{"formula": "fergusonite LuNbO4", "case": "+1.6% uniaxial deformation along [100]", "xc": "r2SCAN", "volume per atom [Å^3/atom]": 11.9}
{"formula": "HgHf2Ti", "sg": "P4/mmm", "xc": "r2SCAN", "mean magnitude of the group velocity on the Fermi surface [10⁵ m/s]": 2.674}
{"formula": "TiWRuC", "sg": "P-6m2", "xc": "SCAN", "calculated bandgap [eV]": 0.00}
{"formula": "Pd5ZnAs", "sg": "P4/mmm", "xc": "r2SCAN", "volume per atom [Å^3/atom]": 15.4}
{"formula": "ordered Ga0.5In0.5Se", "sg": "R3m", "xc": "vdW-DF-cx", "density of states within about 0.2 eV of the Fermi energy [states/eV per atom]": 0.090}
{"formula": "arsenopyrite-type RuSbTe", "xc": "r2SCAN", "calculated minimum vertical band gap [eV]": 1.102, "measured": "band gap = 0.5 eV"}
{"formula": "TiVMoIr", "sg": "F-43m", "xc": "HSE06", "density of states within about 0.2 eV of the Fermi energy [states/eV per atom]": 0.160, "mean magnitude of the group velocity on the Fermi surface [10⁵ m/s]": 3.797}
{"formula": "LiTlS2", "sg": "P-4m2", "xc": "B3LYP", "calculated bandgap [eV]": 2.13}
{"formula": "Cu3Au-type NbIr3", "case": "+2% uniaxial deformation along [111]", "xc": "PET-OMAD-S (machine-learned potential)", "remark": "without LO-TO splitting", "ω_max(Γ) [cm^-1]": 170}
{"formula": "Cs2TlVSe4", "sg": "I-42m", "xc": "MACE-MPA-0+D3(BJ) (machine-learned potential)", "volume per atom [Å^3/atom]": 34.1}
{"formula": "c-BAs", "xc": "AFQMC", "E_coh [eV atom⁻¹]": 4.627}
{"formula": "ZrTiHf2O8", "sg": "Immm", "xc": "LDA", "volume per atom [Å^3/atom]": 11.7}
{"formula": "Zr2Zn2Sn", "sg": "Cmmm", "xc": "vdW-DF3-opt1", "volume per atom [Å^3/atom]": 18.4}
{"formula": "CaHfAu2", "sg": "P4/mmm", "xc": "HSE06", "remark": "without LO-TO splitting", "ω_max(Γ) [cm^-1]": 194}
{"formula": "ZnGa2STe3", "sg": "P1", "xc": "PBEsol", "formation energy [eV atom⁻¹]": -0.42}
{"formula": "KCdP", "sg": "P6_3/mmc", "xc": "PBEsol", "lowest zone-center optical phonon frequency (negative if imaginary) [cm^-1]": 47.13, "average lattice thermal conductivity at 300 K [W/(m K)]": 2.440, "κ_L,c(300 K) [W/(m K)]": 1.005, "average κ_L at 300 K (isotopically pure) [W/(m K)]": 2.481}
{"formula": "WPt2Se4Te2", "sg": "C2/m", "xc": "optPBE-vdW", "formation energy [eV atom⁻¹]": -0.15}
{"formula": "Ag2In3", "sg": "P-3m1", "xc": "r2SCAN", "remark": "without LO-TO splitting", "ω_max(Γ) [cm^-1]": 132}
{"formula": "Si2GeGa", "sg": "Cm", "xc": "rMS-RPBEl", "formation energy [eV atom⁻¹]": 0.27}
{"formula": "VHf2WC4", "sg": "Pmmm", "xc": "MACE-MPA-0 (machine-learned potential)", "formation energy [eV atom⁻¹]": -0.52}
{"formula": "CdPdAu6", "sg": "I4/mmm", "case": "at 4 GPa", "xc": "LDA", "volume per atom [Å^3/atom]": 16.3}
{"formula": "Li2Ca2Br3Cl3", "sg": "P1", "xc": "SevenNet-0 (machine-learned potential)", "volume per atom [Å^3/atom]": 27.0}
{"formula": "Nb2Ru", "sg": "P-3m1", "case": "P = 4 GPa", "xc": "HISS", "lowest zone-center optical phonon frequency (negative if imaginary) [cm^-1]": 199.1}
{"formula": "Ga2TaAsO8", "sg": "Cmmm", "case": "-3.6% (010) biaxial strain", "xc": "HSE06", "calculated minimum vertical band gap [eV]": 3.684, "strain energy [meV/atom]": 59.47, "⟨σ_∥⟩ (tension positive) [GPa]": -27.89}